Simulation summary

HfZr₃Si₄ (No. 6), on the lattice of HfTi3Si4 | LDA | density of states within about 0.2 eV of the Fermi level 0.222 states/eV per atom